DFT results

Task: estimate the PBEsol result for Mg4IrPtSi2 (space group P-6m2).
Answer: lowest optical phonon at the zone centre (negative if imaginary) 79.79 cm⁻¹